DFT results

Task: estimate the M06-2X result for wurtzite InSb (space group P63mc) (+5.4% shear strain between [1-100] and [0001]) (remark: doubtful).
Answer: computed E_g^dir 2.661 eV
As measured, unstrained InSb (sphalerite, F-43m) has a band gap of 0.18 eV (at Γ).

Q: What does HISS+SOC give for rocksalt SnTe (space group #225) (+2% biaxial (111) strain at constant perpendicular cell length) (remark: doubtful: the gap is so narrow that the bands may be crossed or inverted)?
A: The computed E_g^dir is 0.166 eV.
In experiments on unstrained SnTe (Fm-3m), the band gap is 0.18 eV.